When BaGeC (Immm) is calculated with DFT-r2SCAN, the formation energy is -0.5 eV/atom. We ran r2SCANh on Cu16MnB15S32 (P-4) and found that its density is 4.08 g/cm³. When FeAlCr2O6 (R3) is calculated with DFT-HSE06, the formation energy is -2.4 eV/atom. We ran r2SCAN+U on Cr3Al4MnO12 (P-1) and found that its shear modulus is 122 GPa and its Young's modulus is 312 GPa.